First-principles data

[PBEsol] isolated Al(ads) on biaxially strained Cu(111) (ε = −3%, compressive) (remark: the same calculation in r2SCAN+rVV10 missed its lab check on metal adatoms): adatom adsorption energy, E_ads = E(slab+atom) − E(slab) − E(atom) = -3.240 eV
[RPBE] single In atom adsorbed on Ir(100) (remark: the same calculation in r2SCAN+rVV10 missed its lab check on metal adatoms): adatom adsorption energy, E_ads = E(slab+atom) − E(slab) − E(atom) = -3.526 eV